Calculated properties

Calculations on the (170) surface of Nb6Si5 (Ibam) with r2SCAN meta-GGA yield a work function of 4.23 eV.
With r2SCAN meta-GGA, we obtain for a (102)-oriented surface of orthorhombic Er2Au (#62) a work function of 2.82 eV.
With r2SCAN meta-GGA, we obtain for a (132)-oriented surface of orthorhombic Fe6GaAl5 (#65) a work function of 4.73 eV.
With r2SCAN meta-GGA, we obtain for a (211)-oriented surface of cubic V6IrSi (#200) a work function of 4.26 eV.
With r2SCAN meta-GGA, we obtain for a (100)-oriented surface of orthorhombic YPd2Ga (#62) a work function of 2.89 eV.
Calculations on the (010) surface of Sc5Sb4Se (Immm) with r2SCAN meta-GGA yield a work function of 3.89 eV.
With r2SCAN meta-GGA, we obtain for a (113)-oriented surface of orthorhombic MnFeB (#69) a work function of 4.48 eV.
With r2SCAN+rVV10, we obtain for a (221)-oriented surface of tetragonal Y4Se7 (#117) a work function of 3.64 eV.
Calculations on a (10-14)-oriented surface of hexagonal ZrFe3Ge2 (#194) with r2SCAN meta-GGA yield a work function of 4.33 eV.
With r2SCAN+rVV10, we obtain for a (103)-oriented surface of tetragonal EuZn2Sn2 (#129) a work function of 4.12 eV.
Calculations on a (010)-oriented surface of orthorhombic TaTe5 (#63) with r2SCAN+D4 yield a work function of 4.14 eV.
Calculations on a (110)-oriented surface of orthorhombic TiGe (#62) with r2SCAN meta-GGA yield a work function of 4.05 eV.
Calculations on a (100)-oriented surface of cubic Ti4Sb3 (#220) with r2SCAN meta-GGA yield a work function of 4.22 eV.
Calculations on the (103) surface of SrPd2Ga2 (P4/nmm) with r2SCAN meta-GGA yield a work function of 3.68 eV.
With r2SCAN meta-GGA, we obtain for the (110) surface of Pt2Mo-type MoNi2 (Immm) (no spin) a work function of 4.95 eV.
Calculations on a (301)-oriented surface of tetragonal Y2MgGe2 (#127) with DFT (PBEsol) yield a work function of 3.65 eV.
Calculations on a (102)-oriented surface of orthorhombic Co5Si (#59) with r2SCAN meta-GGA yield a work function of 4.96 eV.
Calculations on a (10-13)-oriented surface of hexagonal LaPd5 (#191) with r2SCAN meta-GGA yield a work function of 4.20 eV.
Calculations on a (301)-oriented surface of tetragonal Pd6CuZn2 (#136) with r2SCAN meta-GGA yield a work function of 4.91 eV.
Calculations on the (110) surface of MgAuIn (F-43m) with r2SCAN meta-GGA yield a work function of 4.04 eV.
Calculations on a (100)-oriented surface of tetragonal NiOs (#123) (no spin) with r2SCAN meta-GGA yield a work function of 4.86 eV.
Calculations on a (21-30)-oriented surface of omega-phase zirconium with r2SCAN meta-GGA yield a work function of 3.79 eV. Measurements on Zr (phase not stated) find a work function of 4.12 eV (thermal work function, thermionic).
With r2SCAN meta-GGA, we obtain for a (221)-oriented surface of tetragonal Fe3Co (#123) a work function of 4.23 eV.
With r2SCAN meta-GGA, we obtain for the (170) surface of Cr2B3 (Cmcm) a work function of 4.91 eV.